DFT results

Formula & Symmetry & Case & Theory & Result \\
\hline
Ta2VRe2 & I4/mmm & spin-orbit: if heavy & the Boltzmann equation for a metal (on r2SCAN's electron-phonon coupling, with PBEsol's spin-orbit correction) & phonon-limited resistivity at 300 K in r2SCAN, with any correction for spin-orbit coupling 5.75 μΩ cm; phonon-limited resistivity at 300 K along the best direction 4.74 μΩ cm; ratio of the highest to the lowest resistivity by direction 2.11; mean free path of electrons at 300 K in r2SCAN, with any correction for spin-orbit coupling 29.5 nm; Drude lifetime of the electrons at 300 K in r2SCAN, with any correction for spin-orbit coupling 37.8 fs; resistivity at 300 K of a square wire 8 nm wide in r2SCAN, with any correction for spin-orbit coupling 23.7 μΩ cm \\
In2Te & P-3m1 & spin-orbit: if heavy & the Boltzmann equation for a metal (on r2SCAN's electron-phonon coupling, with PBEsol's spin-orbit correction) & phonon-limited resistivity at 300 K in r2SCAN, with any correction for spin-orbit coupling 33.71 μΩ cm; phonon-limited resistivity at 300 K along the best direction in r2SCAN, with any correction for spin-orbit coupling 28.08 μΩ cm; ratio of the highest to the lowest resistivity by direction in r2SCAN, with any correction for spin-orbit coupling 1.33; mean free path of electrons at 300 K in r2SCAN, with any correction for spin-orbit coupling 7.7 nm; Drude lifetime of the electrons at 300 K in r2SCAN, with any correction for spin-orbit coupling 7.4 fs; resistivity at 300 K of a square wire 8 nm wide in r2SCAN, with any correction for spin-orbit coupling 53.4 μΩ cm \\
Ti4AlN3 MAX phase & - & spin-orbit: if heavy & phonons alone in r2SCAN, at 300 K & phonon-limited resistivity at 300 K in r2SCAN, with any correction for spin-orbit coupling 45.02 μΩ cm; mean free path of electrons at 300 K in r2SCAN, with any correction for spin-orbit coupling 12.8 nm \\
Os3Ti2Sc & #123 & spin-orbit: if heavy & the Boltzmann equation for a metal (on r2SCAN's electron-phonon coupling, with PBEsol's spin-orbit correction) & phonon-limited resistivity at 300 K in r2SCAN, with any correction for spin-orbit coupling 7.59 μΩ cm; phonon-limited resistivity at 300 K along the best direction in r2SCAN, with any correction for spin-orbit coupling 6.79 μΩ cm; ratio of the highest to the lowest resistivity by direction in r2SCAN, with any correction for spin-orbit coupling 1.46; mean free path of electrons at 300 K in r2SCAN, with any correction for spin-orbit coupling 21.1 nm; Drude lifetime of the electrons at 300 K in r2SCAN, with any correction for spin-orbit coupling 25.9 fs; resistivity at 300 K of a square wire 8 nm wide in r2SCAN, with any correction for spin-orbit coupling 21.8 μΩ cm \\
ThCr2Si2-type Co2ScSi2 & - & spin-orbit: if heavy & phonons alone in r2SCAN, at 300 K & phonon-limited resistivity at 300 K in r2SCAN, with any correction for spin-orbit coupling 13.79 μΩ cm; mean free path of electrons at 300 K in r2SCAN, with any correction for spin-orbit coupling 11.1 nm \\
Mg4In3H2 & I4/mmm & spin-orbit: if heavy & phonons alone in r2SCAN, at 300 K & phonon-limited resistivity at 300 K in r2SCAN, with any correction for spin-orbit coupling 9.48 μΩ cm; mean free path of electrons at 300 K in r2SCAN, with any correction for spin-orbit coupling 12.9 nm \\
OsO2 & P42/mnm & spin-orbit: if heavy & the Boltzmann equation for a metal (on r2SCAN's electron-phonon coupling, with PBEsol's spin-orbit correction) & phonon-limited resistivity at 300 K in r2SCAN, with any correction for spin-orbit coupling 26.76 μΩ cm; phonon-limited resistivity at 300 K along the best direction in r2SCAN, with any correction for spin-orbit coupling 26.72 μΩ cm; ratio of the highest to the lowest resistivity by direction in r2SCAN, with any correction for spin-orbit coupling 1.00; mean free path of electrons at 300 K in r2SCAN, with any correction for spin-orbit coupling 10.0 nm; Drude lifetime of the electrons at 300 K 24.5 fs; resistivity at 300 K of a square wire 8 nm wide in r2SCAN, with any correction for spin-orbit coupling 48.5 μΩ cm \\
Be2Nb2ZrGe2 & #71 & spin-orbit: if heavy & phonons alone in r2SCAN, at 300 K & phonon-limited resistivity at 300 K in r2SCAN, with any correction for spin-orbit coupling 27.16 μΩ cm; mean free path of electrons at 300 K in r2SCAN, with any correction for spin-orbit coupling 12.4 nm \\
Al2Mg3B8O & #166 & spin-orbit: if heavy & phonons alone in r2SCAN, at 300 K & phonon-limited resistivity at 300 K in r2SCAN, with any correction for spin-orbit coupling 5.37 μΩ cm; mean free path of electrons at 300 K in r2SCAN, with any correction for spin-orbit coupling 63.3 nm \\
InCdTe2 & #166 & spin-orbit: if heavy & the Boltzmann equation for a metal (on r2SCAN's electron-phonon coupling, with PBEsol's spin-orbit correction) & phonon-limited resistivity at 300 K in r2SCAN, with any correction for spin-orbit coupling 23.06 μΩ cm; phonon-limited resistivity at 300 K along the best direction in r2SCAN, with any correction for spin-orbit coupling 22.51 μΩ cm; ratio of the highest to the lowest resistivity by direction in r2SCAN, with any correction for spin-orbit coupling 1.08; mean free path of electrons at 300 K in r2SCAN, with any correction for spin-orbit coupling 10.9 nm; Drude lifetime of the electrons at 300 K in r2SCAN, with any correction for spin-orbit coupling 9.5 fs; resistivity at 300 K of a square wire 8 nm wide in r2SCAN, with any correction for spin-orbit coupling 55.1 μΩ cm \\
Hf3Be2Ge2 & Immm & spin-orbit: if heavy & the Boltzmann equation for a metal (on r2SCAN's electron-phonon coupling, with PBEsol's spin-orbit correction) & phonon-limited resistivity at 300 K in r2SCAN, with any correction for spin-orbit coupling 18.07 μΩ cm; phonon-limited resistivity at 300 K along the best direction in r2SCAN, with any correction for spin-orbit coupling 12.03 μΩ cm; ratio of the highest to the lowest resistivity by direction in r2SCAN, with any correction for spin-orbit coupling 2.44; mean free path of electrons at 300 K in r2SCAN, with any correction for spin-orbit coupling 11.3 nm; Drude lifetime of the electrons at 300 K 18.3 fs; resistivity at 300 K of a square wire 8 nm wide in r2SCAN, with any correction for spin-orbit coupling 23.8 μΩ cm \\
PtPd2Zr & #63 & spin-orbit: if heavy & the Boltzmann equation for a metal (on r2SCAN's electron-phonon coupling, with PBEsol's spin-orbit correction) & phonon-limited resistivity at 300 K in r2SCAN, with any correction for spin-orbit coupling 17.47 μΩ cm; phonon-limited resistivity at 300 K along the best direction in r2SCAN, with any correction for spin-orbit coupling 13.96 μΩ cm; ratio of the highest to the lowest resistivity by direction in r2SCAN, with any correction for spin-orbit coupling 1.65; mean free path of electrons at 300 K 23.1 nm; Drude lifetime of the electrons at 300 K in r2SCAN, with any correction for spin-orbit coupling 29.0 fs; resistivity at 300 K of a square wire 8 nm wide in r2SCAN, with any correction for spin-orbit coupling 34.3 μΩ cm \\
CoNi2Ga2Ge & Amm2 & spin-orbit: if heavy & phonons alone in r2SCAN, at 300 K & phonon-limited resistivity at 300 K in r2SCAN, with any correction for spin-orbit coupling 6.80 μΩ cm; mean free path of electrons at 300 K in r2SCAN, with any correction for spin-orbit coupling 19.1 nm \\
GaY4Se3 & #139 & spin-orbit: if heavy & phonons alone in r2SCAN, at 300 K & phonon-limited resistivity at 300 K in r2SCAN, with any correction for spin-orbit coupling 26.86 μΩ cm; mean free path of electrons at 300 K in r2SCAN, with any correction for spin-orbit coupling 11.9 nm \\
AlGaNi2 & #225 & spin-orbit: if heavy & phonons alone in r2SCAN, at 300 K & phonon-limited resistivity at 300 K in r2SCAN, with any correction for spin-orbit coupling 7.22 μΩ cm; mean free path of electrons at 300 K in r2SCAN, with any correction for spin-orbit coupling 13.8 nm \\
Ti2SnC MAX phase & P63/mmc & spin-orbit: if heavy & the Boltzmann equation for a metal (on r2SCAN's electron-phonon coupling, with PBEsol's spin-orbit correction) & phonon-limited resistivity at 300 K in r2SCAN, with any correction for spin-orbit coupling 14.31 μΩ cm; phonon-limited resistivity at 300 K along the best direction in r2SCAN, with any correction for spin-orbit coupling 11.33 μΩ cm; ratio of the highest to the lowest resistivity by direction in r2SCAN, with any correction for spin-orbit coupling 2.66; mean free path of electrons at 300 K in r2SCAN, with any correction for spin-orbit coupling 9.8 nm; Drude lifetime of the electrons at 300 K in r2SCAN, with any correction for spin-orbit coupling 16.3 fs; resistivity at 300 K of a square wire 8 nm wide in r2SCAN, with any correction for spin-orbit coupling 20.7 μΩ cm \\
ScHfN2 & P4/mmm & spin-orbit: if heavy & the Boltzmann equation for a metal (on r2SCAN's electron-phonon coupling, with PBEsol's spin-orbit correction) & phonon-limited resistivity at 300 K in r2SCAN, with any correction for spin-orbit coupling 10.22 μΩ cm; phonon-limited resistivity at 300 K along the best direction in r2SCAN, with any correction for spin-orbit coupling 9.68 μΩ cm; ratio of the highest to the lowest resistivity by direction in r2SCAN, with any correction for spin-orbit coupling 1.09; mean free path of electrons at 300 K in r2SCAN, with any correction for spin-orbit coupling 11.0 nm; Drude lifetime of the electrons at 300 K in r2SCAN, with any correction for spin-orbit coupling 10.3 fs; resistivity at 300 K of a square wire 8 nm wide in r2SCAN, with any correction for spin-orbit coupling 19.1 μΩ cm \\
Al5GaY2 & #123 & spin-orbit: if heavy & phonons alone in r2SCAN, at 300 K & phonon-limited resistivity at 300 K in r2SCAN, with any correction for spin-orbit coupling 10.83 μΩ cm; mean free path of electrons at 300 K in r2SCAN, with any correction for spin-orbit coupling 13.7 nm \\
1T-platinum ditelluride & - & spin-orbit: if heavy & the Boltzmann equation for a metal (on r2SCAN's electron-phonon coupling, with PBEsol's spin-orbit correction) & phonon-limited resistivity at 300 K in r2SCAN, with any correction for spin-orbit coupling 38.22 μΩ cm; phonon-limited resistivity at 300 K along the best direction in r2SCAN, with any correction for spin-orbit coupling 38.10 μΩ cm; ratio of the highest to the lowest resistivity by direction in r2SCAN, with any correction for spin-orbit coupling 1.00; mean free path of electrons at 300 K in r2SCAN, with any correction for spin-orbit coupling 7.5 nm; Drude lifetime of the electrons at 300 K in r2SCAN, with any correction for spin-orbit coupling 11.2 fs; resistivity at 300 K of a square wire 8 nm wide in r2SCAN, with any correction for spin-orbit coupling 67.3 μΩ cm \\
Bi2PdRh2Mg & #65 & spin-orbit: if heavy & the Boltzmann equation for a metal (on r2SCAN's electron-phonon coupling, with PBEsol's spin-orbit correction) & phonon-limited resistivity at 300 K in r2SCAN, with any correction for spin-orbit coupling 39.64 μΩ cm; phonon-limited resistivity at 300 K along the best direction in r2SCAN, with any correction for spin-orbit coupling 17.83 μΩ cm; ratio of the highest to the lowest resistivity by direction in r2SCAN, with any correction for spin-orbit coupling 6.30; mean free path of electrons at 300 K in r2SCAN, with any correction for spin-orbit coupling 5.1 nm; Drude lifetime of the electrons at 300 K in r2SCAN, with any correction for spin-orbit coupling 8.2 fs; resistivity at 300 K of a square wire 8 nm wide in r2SCAN, with any correction for spin-orbit coupling 21.6 μΩ cm \\
Ni2CoSi6 & #63 & spin-orbit: if heavy & phonons alone in r2SCAN, at 300 K & phonon-limited resistivity at 300 K in r2SCAN, with any correction for spin-orbit coupling 6.29 μΩ cm; mean free path of electrons at 300 K in r2SCAN, with any correction for spin-orbit coupling 32.4 nm \\
NiCuP4 & P2/m & spin-orbit: if heavy & phonons alone in r2SCAN, at 300 K & phonon-limited resistivity at 300 K in r2SCAN, with any correction for spin-orbit coupling 12.31 μΩ cm; mean free path of electrons at 300 K in r2SCAN, with any correction for spin-orbit coupling 13.1 nm \\
ScGeSi & Cmcm & spin-orbit: if heavy & phonons alone in r2SCAN, at 300 K & phonon-limited resistivity at 300 K in r2SCAN, with any correction for spin-orbit coupling 21.73 μΩ cm; mean free path of electrons at 300 K in r2SCAN, with any correction for spin-orbit coupling 6.1 nm \\
Pd2Li & #166 & spin-orbit: if heavy & phonons alone in r2SCAN, at 300 K & phonon-limited resistivity at 300 K in r2SCAN, with any correction for spin-orbit coupling 5.34 μΩ cm; mean free path of electrons at 300 K in r2SCAN, with any correction for spin-orbit coupling 16.6 nm \\